Simulation summary

In<sub>3</sub>Ga<sub>2</sub>ScN<sub>6</sub> (Cm) / PET-MAD-S 1.6 (machine-learned potential) / shear modulus (Hill average): 65.31 GPa / Young's modulus (Hill average): 171.2 GPa / Poisson's ratio (Hill average): 0.311 / longitudinal speed of sound in a polycrystal: 6.249 km/s / transverse speed of sound in a polycrystal: 3.274 km/s / elastic Debye temperature: 453.2 K
Nb<sub>2</sub>TaC<sub>3</sub> (Immm), +4.5% shear strain between [010] and [100] / DFT (r2SCAN) / mean distance to the nearest neighbour: 2.230 Å / shortest distance from Nb to its first shell of neighbours: 2.239 Å / longest distance from Nb to its first shell of neighbours: 2.250 Å
CdZnSeTe (P3m1) / DFT (PBE) / lattice constant a: 4.349 Å / lattice constant c: 7.248 Å / density: 5.375 g/cm³ / mean distance to the nearest neighbour: 2.637 Å
VMgPBr (P4/mmm) / DFT (PBEsol) / largest spin moment on one atom: 2.551 μB
InTlMg<sub>2</sub>H<sub>6</sub> (P4/mmm), +1.2% biaxial strain in the (100) plane / DFT (PBE) / volume: 13.2 Å³ per atom
Zr2NbN3 (C2/m) / MACE-MPA-0 (machine-learned potential) / volume: 11.8 Å³ per atom
ordered GaP<sub>0.6</sub>As<sub>0.4</sub> (R3m) / DFT (PBE) / volume: 22.0 Å³ per atom
TaScSr<sub>2</sub>O<sub>6</sub> (P4/mmm) / LAK (remark: doubtful) / hole mass (harmonic mean over directions): 1.493 m_e